DFT results

Crystal & Space group & System & Functional & Result \\
\hline
AgZnGaS3 & Cm & - & r2SCAN & lattice thermal conductivity in its best direction at 300 K by the Boltzmann equation in r2SCAN 3.65 W/(m K) \\
Ca2InGe2 & P4/mbm, #127 & - & r2SCAN & spin polarisation of the current, negative for the minority spin 0.00 %; lowest plasma frequency of any direction 3.09 eV; highest plasma frequency of any direction 4.06 eV; resistivity times mean free path 22.1 10⁻¹⁶ Ω m²; resistivity times mean free path, along the best axis 21.1 10⁻¹⁶ Ω m²; resistivity times mean free path, along the worst axis 24.5 10⁻¹⁶ Ω m² \\
Sn2P2Se6 & P2_1/c, #14 & - & AMSET without the carriers' screening of phonons (r2SCAN's bands fitted to HSE06's, with spin-orbit coupling) & share of polar phonons in the pure crystal's scattering of holes at 600 K 96 %; ratio of the best axis's peak power factor with holes at 600 K by AMSET to the worst axis's at that doping 2.3; peak power factor with holes at 600 K by AMSET along the best axis 5.0 μW/(cm K²); conductivity with 10¹⁹ holes per cm³ at 600 K by AMSET 6 S/cm; mobility with 10¹⁹ holes per cm³ at 600 K by AMSET 4 cm²/(V s) \\
K2Cu(CO3)2 & Fdd2 & - & r2SCAN+U & bulk modulus 39 GPa \\
Y2CuGaGe2 & Imm2, #44 & - & r2SCAN & density 6.32 g/cm³; energy above competing phases 10 meV/atom; cohesive energy 4.55 eV/atom; states at Fermi level 0.39 per eV per atom \\
Ba2CoTeO6 & P-3m1 & - & r2SCAN & density 6.66 g/cm³; cohesive energy 4.93 eV/atom \\
LaPdIn2 & Cmcm & - & r2SCAN & formation energy -0.77 eV/atom \\
MnSn & P6/mmm, #191 & - & r2SCAN & largest atomic moment 3.54 μB; magnetisation 0.00 T; size of the spin polarisation at Fermi level 0.00 %; lead of parallel spins over the best other order -45 meV per magnetic atom \\
Ag2HfIn & Fm-3m & (311) surface & r2SCAN & work function 4.15 eV \\
TaMoC & C2/m, #12 & - & r2SCAN & formation energy -0.41 eV/atom \\
Ba2Zr3S8 & C2/m & - & a photodiode's simulation (drift-diffusion, with HSE06's gap and AMSET on r2SCAN's bands) & photodiode bandwidth 0.49 GHz; bandwidth-efficiency product 0.49 GHz; saturation current density 49.1 A/cm²; quantum efficiency at 248 nm 100 % \\
TlPt2Se3 & P-3m1, #164 & - & r2SCAN+rVV10 & lattice thermal conductivity in its best direction at 300 K by the Boltzmann equation in r2SCAN 4.23 W/(m K) \\
clinopyroxene CaMgSi2O6 & - & - & r2SCAN & lattice thermal conductivity in its best direction at 300 K by the Boltzmann equation in r2SCAN 10.47 W/(m K) \\
Y4Zn3Al & Pmmm & - & r2SCAN & shear modulus 42 GPa; Young's modulus 103 GPa \\
Hf3SiO8 & P-43m, #215 & - & HSE06 & formation energy -3.40 eV/atom \\
La4O4SeS2 & Amm2, #38 & - & DD-RSH-CAM with spin-orbit coupling & computed excess of the least direct gap over the band gap by DD-RSH-CAM 0.00 eV \\